Al$_2$Au in I4/mcm (biaxially strained by +1.5% in the (110) plane) was studied in EAM (force field), where its elastic strain energy equals 1.116 meV/atom and its average in-plane stress (tensile positive) equals 0.649 GPa.
Within rigid-ion Morse (force field), Ba2TiSnO6 in P4/mmm (+3% uniaxial strain along [001]) is found to have an elastic strain energy of 6.019 meV/atom and an axial stress under uniaxial loading (tensile positive) of 4.648 GPa.
Within PBE, Ge5Sn3 in P3m1 (-2.4% uniaxial strain along [0001]) (remark: doubtful) is found to have an elastic strain energy of 5.409 meV/atom.
Within PET-OMat-S (machine-learned potential), GeSi$_3$C$_3$Sn in Cm (biaxially strained by -0.5% in the (100) plane) is found to have an elastic strain energy of 0.682 meV/atom and an average in-plane stress (tensile positive) of -1.632 GPa.
Within PET-MAD-S 1.6 (machine-learned potential), WTiO4 in Cmmm (+3% uniaxial strain along [010]) is found to have an elastic strain energy of 12.42 meV/atom and an axial stress under uniaxial loading (tensile positive) of 11.96 GPa.
Within PET-MAD-S 1.6 (machine-learned potential), hexagonal gallium(III) nitride (biaxially strained by +3% in the (11$\bar{2}$0) plane, cell otherwise fixed) is found to have an elastic strain energy of 27.57 meV/atom and an average in-plane stress (tensile positive) of 12.17 GPa.
ordered Hf$_{0.5}$Zr$_{0.5}$O$_2$ in P$\bar{4}$m2 (uniaxial strain ∥ [001]: +0.8%) was studied in SevenNet-l3i5 (machine-learned potential), where its elastic strain energy equals 0.520 meV/atom and its axial stress under uniaxial loading (tensile positive) equals 1.795 GPa.
antiperovskite Fe$_3$NiN (+1.5% strain along the [110] axis, no transverse cell relaxation) was studied in LDA (remark: doubtful: it includes the strain energy of another functional's geometry), where its elastic strain energy equals 16.91 meV/atom.
Y$_2$CoAgBi$_2$ in R3m (biaxially strained by -2% in the (0001) plane) was studied in MACE-MPA-0 (machine-learned potential), where its elastic strain energy equals 7.386 meV/atom and its average in-plane stress (tensile positive) equals -2.500 GPa.
CuZr in Cm (biaxially strained by +2% in the (010) plane) was studied in PET-OMAD-S (machine-learned potential), where its elastic strain energy equals 5.349 meV/atom and its average in-plane stress (tensile positive) equals 2.489 GPa.
Within PBEsol, wurtzite AlAs in P63mc (-1.5% biaxial strain in the (0001) plane) is found to have an elastic strain energy of 5.411 meV/atom and an average in-plane stress (tensile positive) of -2.524 GPa.
Within LAK, ordered Hg$_{0.8}$Zn$_{0.2}$Se in R3m (biaxially strained by +1% in the (0001) plane) is found to have an elastic strain energy of 1.438 meV/atom and an average in-plane stress (tensile positive) of 0.776 GPa.
ordered Cd$_{0.5}$Zn$_{0.5}$S in P$\bar{4}$m2 (biaxially strained by -1.5% in the (001) plane) was studied in Stillinger-Weber (force field), where its elastic strain energy equals 4.000 meV/atom and its average in-plane stress (tensile positive) equals -1.932 GPa.
Within MACE-MPA-0 (machine-learned potential), CrFeO$_3$ in R$\bar{3}$ (uniaxial strain ∥ [0001]: +2.4%) is found to have an elastic strain energy of 2.853 meV/atom and an axial stress under uniaxial loading (tensile positive) of 3.789 GPa.
Within MACE-MPA-0 (machine-learned potential), B$_4$N$_3$P in Cm (applied [010]–[100] shear of +3.6%) is found to have an elastic strain energy of 3.892 meV/atom and a τ of 4.638 GPa.
Within PBEsol, In3AsSb2 in Imm2 (+0.75% uniaxial strain along [100]) is found to have an elastic strain energy of 0.319 meV/atom and an axial stress under uniaxial loading (tensile positive) of 0.388 GPa.
Within SevenNet-l3i5 (machine-learned potential), NaAuC2N2 in R-3 (-1% biaxial strain in the (0001) plane) is found to have an elastic strain energy of 0.281 meV/atom and an average in-plane stress (tensile positive) of -0.250 GPa.
Within PBE, ordered Sn$_{0.5}$Si$_{0.5}$O$_2$ in Cmmm (biaxially strained by +2% in the (010) plane) is found to have an elastic strain energy of 15.74 meV/atom and an average in-plane stress (tensile positive) of 12.17 GPa.
ordered Ge$_{0.1}$Si$_{0.9}$ in R3m (uniaxial strain ∥ [1$\bar{1}$00]: -1%) was studied in SevenNet-0 (machine-learned potential), where its elastic strain energy equals 0.807 meV/atom and its axial stress under uniaxial loading (tensile positive) equals -1.249 GPa.
A two-dimensional (2D) nanosheet of ordered Sn$_{0.5}$Ge$_{0.5}$Se$_2$ (biaxially strained in plane by +1.2%) was studied in PET-OMAD-S (machine-learned potential), where its elastic strain energy equals 3.035 meV/atom and its mean in-plane stress (σ$_{xx}$ + σ$_{yy}$)/2 (negative in compression) equals 0.994 N/m.
HfTaSi$_2$O$_8$ in C2/m (biaxially strained by -0.75% in the (100) plane) was studied in r2SCAN+D3(BJ), where its elastic strain energy equals 1.666 meV/atom and its average in-plane stress (tensile positive) equals -2.904 GPa.
Within PBE, a two-dimensional (2D) nanosheet of carbon (uniaxially strained in-plane by +2%, normal to a shortest lattice vector) is found to have an elastic strain energy of 10.80 meV/atom and a uniaxial stress (tension positive) of 6.559 N/m.
Within EAM (force field), Co$_4$Ni$_3$Cu in Pmmm (uniaxial strain ∥ [010]: -3%) is found to have an elastic strain energy of 3.154 meV/atom and an axial stress under uniaxial loading (tensile positive) of -2.842 GPa.
Within RPBE, ordered Mg$_{0.25}$Cd$_{0.5}$Zn$_{0.25}$O in Pm (applied [100]–[010] shear of +1.8%) is found to have an elastic strain energy of 0.419 meV/atom and a τ of 0.494 GPa.